First-principles data

formula & system & functional & pairing energy for Ca_Hf (q = -2) + Sn_Hf (q = 0) → (Ca_Hf–Sn_Hf) (q = -2) (energy cost of separating the pair) [eV] \\
\hline
monoclinic HfO₂ & Sn–Ca defect pair (Sn_Hf–Ca_Hf) & PBE0 & 0.12 \\